crystal, space group, method, result
Cu2Lu2Sr2SeS5, Cm, HSE06 hybrid DFT, average nearest-neighbor distance for selenium atoms 2.446 Å; average nearest-neighbor distance for sulfur atoms 2.350 Å
NaAuBaTeSe, P2, r2SCAN meta-GGA, average nearest-neighbor distance for selenium atoms 2.433 Å; average nearest-neighbor distance for tellurium atoms 2.584 Å
Ba3SrHf2Se8, C2, r2SCAN meta-GGA, average nearest-neighbor distance for selenium atoms 2.513 Å
SnKSeS2, P1, r2SCAN meta-GGA, average nearest-neighbor distance for selenium atoms 2.544 Å
Sn3As2Se5S, P1, DFT (PBEsol), average nearest-neighbor distance for selenium atoms 2.449 Å
Zn2P2Se5S, P1, HSE06+D3, average nearest-neighbor distance for selenium atoms 2.183 Å
Sn2Cu2Y2Se5S, P1, DFT (PBEsol), average nearest-neighbor distance for selenium atoms 2.442 Å
Li2RbPSe2S2, Fmm2, r2SCAN meta-GGA, average nearest-neighbor distance for selenium atoms 2.217 Å
RbFrSeS3, Cm, DFT (PBEsol), average nearest-neighbor distance for selenium atoms 2.186 Å; average nearest-neighbor distance for sulfur atoms 2.084 Å
Y2H2Se3S, Pm, HSE06+D3, average nearest-neighbor distance for selenium atoms 1.898 Å; average nearest-neighbor distance for sulfur atoms 2.762 Å
AgHgPSe4, Pc, r2SCAN meta-GGA, average nearest-neighbor distance for selenium atoms 2.230 Å
Cs2Ge2TeSeS4, P1, r2SCAN meta-GGA, average nearest-neighbor distance for selenium atoms 2.410 Å
Ti2Sr2Ba2Se5S3, P1, HSE06 hybrid DFT, average nearest-neighbor distance for selenium atoms 2.376 Å
Hg2SiSeS3, P1, r2SCAN meta-GGA, average nearest-neighbor distance for selenium atoms 2.302 Å
SrAs2Se3S, P1, r2SCAN meta-GGA, average nearest-neighbor distance for selenium atoms 2.410 Å
Ca2C4N4SeS3, P1, HSE06 hybrid DFT, average nearest-neighbor distance for selenium atoms 1.775 Å
Pb2SeS3, Pm, HSE06 hybrid DFT, average nearest-neighbor distance for selenium atoms 2.216 Å; average nearest-neighbor distance for sulfur atoms 2.119 Å
Y2H2TeSe3, Pm, HSE06+D3, average nearest-neighbor distance for selenium atoms 1.948 Å; average nearest-neighbor distance for tellurium atoms 2.935 Å